Computed values

## (10-11) Chevrel-phase lanthanum molybdenum sulfide surface
r2SCAN results
E_vac − EF: 3.80 eV

## (2 1 0) MgIr₂Al surface [Fm-3m]
r2SCAN results
E_vac − EF: 4.27 eV

## (1 0 2) MnIrSi surface [Pnma]
r2SCAN results
E_vac − EF: 4.44 eV

## (1 1 1) L12 CrPd₃ surface
r2SCAN results
E_vac − EF: 4.85 eV